Computed values

Q: What does DFT (PBEsol) give for the (11-20) surface of Fe5Ge [P-3m1] (4.0 Å film)?
A: The work function is 4.83 eV.

Task: estimate the DFT (r2SCAN) result for silicon-site tellurium (Te_Si) (site 2 of 3) in HP2-silicon(IV) sulfide (1 in 12).
Answer: substitution energy 3.24 eV